## cubic GaP, gallium–phosphorus divacancy, charge +2, spin 1, about Cs symmetry, nucleus: P with 4 Ga at 2.36 to 2.37 Å, 3.89 Å from the atom with the most spin, mean of 2 alike
HSE results
remark: the isotropic part lacks core polarization
principal ³¹P hyperfine value (smallest in size): 10.0 MHz
principal ³¹P hyperfine value (middle in size): 10.6 MHz
principal ³¹P hyperfine value (largest in size): 33.5 MHz

## alpha-quartz SiO<sub>2</sub> (space group P3<sub>2</sub>21, no. 154), defect pair of P at the Si position and the F interstitial, charge +1, spin 1/2, about C1 symmetry, nucleus: P with 4 O at 1.51 to 1.53 Å, part of the defect, 6.15 Å from the atom with the most spin
HSE results
remark: HSE06, which gave the structure, may spread the hole too far; the isotropic part lacks core polarization
principal ³¹P hyperfine value (smallest in size): -0.14 MHz
principal ³¹P hyperfine value (middle in size): -0.23 MHz
principal ³¹P hyperfine value (largest in size): 0.29 MHz

## cubic InP (space group F-43m, no. 216), vacant P site, charge +2, spin 1/2, about C3v symmetry, nucleus: P with 4 In at 2.51 to 2.59 Å, 2.51 Å from the atom with the most spin, mean of 6 alike
HSE results
remark: this charge is never the stable one; the isotropic part lacks core polarization
principal ³¹P hyperfine value (smallest in size): 2.35 MHz
principal ³¹P hyperfine value (middle in size): 3.45 MHz
principal ³¹P hyperfine value (largest in size): 17.1 MHz